At the r2SCAN+rVV10 level, As2 Ba1 Hf1 (space group R-3m) shows a magnetic moment per atom of 0.0 μ_B/atom.
At the r²SCAN level, Ge1 La4 N3 (space group P21/m) shows an energy above the lowest-energy combination of other phases of 27 meV per atom and a D(EF) of 0.29 per eV per atom.
At the r2SCAN+rVV10 level, Ba1 Cd1 Te4 Th1 (space group Ama2) shows a ΔEf of -1.2 eV atom⁻¹.
According to r²SCAN, B14 Bi1 Pb3 Zr10 (space group P3m1) has a calculated band gap Eg of 0.0 eV.
At the r2SCANh level, N2 Si2 Zn1 (space group Pbca) shows a calculated lowest direct bandgap of 1.30 eV, a calculated density of 3.20 g/cm^3 and an energy above the lowest-energy combination of other phases of 339 meV per atom.
According to r²SCAN, Y8Al3AsO19 (space group P21) has an elastic shear modulus of 70 GPa and a modulus of elasticity of 180 GPa.
According to band alignment in G0W0 (on r2SCAN's bands), the (110) surface of InGaN2 (space group I-42d) has a quasiparticle ionisation energy (IE) from G_0W_0 of 6.46 eV and an E_vac − E_CBM (G0W0, most stable face) of 4.93 eV.
According to r²SCAN, Ca4 O5 Zn1 (space group R-3m) has a calculated density of 3.95 g/cm^3, an energy above the lowest-energy combination of other phases of 53 meV per atom and a cohesive energy Ec of 5.25 eV atom⁻¹.
According to r²SCAN, Ca1 Cu6 La2 (space group P6/mmm) has a magnetic moment per atom of 0.0 μ_B/atom.
At the r²SCAN level, Ag1 Au3 In1 Pd5 (space group P4/mmm) shows a volume of 16 Å^3/atom.
According to r²SCAN, Sc6As5Se (space group R3m) has a calculated density of 4.84 g/cm^3, an energy above the lowest-energy combination of other phases of 30 meV per atom, a cohesive energy Ec of 5.06 eV atom⁻¹ and a D(EF) of 0.24 per eV per atom.
At the r²SCAN level, Al3 O6 V1 (space group P2) shows a magnetic moment per atom of 0.0 μ_B/atom.
According to r²SCAN, In2 Ir1(011) (space group Fddd) (slab: large) has a r2SCAN-calculated hydrogen adsorption energy ΔE_H of -0.71 eV, a r2SCAN-calculated sulfur adsorption energy ΔE_S of -0.87 eV and a hydrogen adsorption energy minus sulfur adsorption energy with the r2SCAN meta-GGA functional of 0.16 eV.
According to r²SCAN, Bi8 C8 Pt1 Zr12 (space group R-3m) has a ΔEf of -0.7 eV atom⁻¹.
At the r2SCAN+rVV10 level, Rb4Hf11Te24 (space group P-31m) shows a calculated density of 5.84 g/cm^3 and a cohesive energy Ec of 4.52 eV atom⁻¹.
According to r²SCAN, In7 Ir8 K15 O30 (space group Cm) has a ΔEf of -1.4 eV atom⁻¹.
At the r2SCAN+rVV10 level, Bi8 H1 Lu8 Na16 Te32 (space group C2/m) (NSP calculation) shows a ΔEf of -1.0 eV atom⁻¹.
According to r²SCAN, Nb2 O6 Rh1(110) (space group P42/mnm) has a work function φ of 5.1 eV.
According to r²SCAN, N1 O2 Ta1 Ti2 (space group Pmm2) has a calculated density of 8.43 g/cm^3, an energy above the lowest-energy combination of other phases of 65 meV per atom, a cohesive energy Ec of 6.94 eV atom⁻¹ and a D(EF) of 0.10 per eV per atom.
In the lab, S1 Sn1 (Pnma) shows a density of 5.08 g/cm³ (288 to 298 K) and a cohesive energy of 682 kJ/mol (heats of formation). According to r2SCAN+rVV10, S1 Sn1 (space group Pca21) has a calculated density of 4.63 g/cm^3 and a cohesive energy Ec of 3.74 eV atom⁻¹.
At the r²SCAN level, wadeite-type Rb2HfSi3O9 shows a ΔEf of -3.1 eV atom⁻¹.
At the r2SCAN+rVV10 level, Be3 Te4 Zn1(010) (space group Pmn21) shows an E_surf of 0.5 J/m^2.
At the r2SCAN+rVV10 level, Bi4 Pt3 Rh3 Sn2 (space group P-3m1) shows an elastic shear modulus of 40 GPa and a modulus of elasticity of 109 GPa.
According to r2SCAN+rVV10, P3 S6 Tm4 Y3(2-1-12) (space group P31m) (against: TiO2) (remark: 4f levels left out) has an ionization potential (semilocal DFT) of 4.84 eV and a semilocal EA of 4.11 eV.